Calculated properties

With r2SCAN with HSE06 band edges, we obtain for Br_P in cubic Ga3AlP4 (P-43m) (ordered alloy, chemical potentials referenced to the elemental phases) (remark: not checked against measurements) a formation energy with Fermi level in mid gap of 1.61 eV and a most stable charge with Fermi level in mid gap of 2 e.

Calculations on Ir_Zn in zinc-blende ZnSe (Δμi = 0 for all elements, relative to the elemental phases) with hybrid DFT (HSE06) (remark: a hybrid suits this metal reservoir poorly; not checked against measurements) yield a formation energy with Fermi level in mid gap of 3.33 eV, a most stable charge with Fermi level in mid gap of 0.00 e, a formation energy with Fermi level at valence band top (charge +2) of 2.48 eV, a formation energy with Fermi level at valence band top (charge +1) of 2.67 eV, a formation energy with Fermi level at valence band top (charge 0) of 3.33 eV and a formation energy with Fermi level at valence band top (charge -1) of 5.44 eV.

With r2SCAN with HSE06 band edges, we obtain for Be_Hf in hafnium zirconate (P21) (ordered alloy, chemical potentials referenced to the elemental phases) (remark: not checked against measurements) a formation energy with Fermi level in mid gap of 5.67 eV and a most stable charge with Fermi level in mid gap of -2 e.

With r2SCAN with HSE06 band edges, we obtain for B on Al's site in InAl3P4 (P-43m) (an ordered alloy, with the pure elements as reservoirs) (remark: not checked against measurements) a formation energy with Fermi level in mid gap of 2.17 eV and a most stable charge with Fermi level in mid gap of 0.00 e.